When RbLu2CuSeS3 [Cmcm] is calculated with DFT (r2SCAN), the V$_{zz}$ at the Rb nucleus is -2.03 ×10²¹ V/m², the η$_Q$(Rb) is 0.33, the magnitude of the Rb quadrupole coupling constant is 6.55 MHz, the highest NQR transition frequency for Rb is 3.33 MHz, the V$_{zz}$ at the Lu nucleus is 3.97 ×10²¹ V/m² and the η$_Q$(Lu) is 0.24.
When orthorhombic Cs$_3$CdI$_5$ [Pnma, No. 62] is calculated with r²SCAN+rVV10, the V$_{zz}$ at the Cd nucleus is 2.45 ×10²¹ V/m² and the η$_Q$(Cd) is 0.80.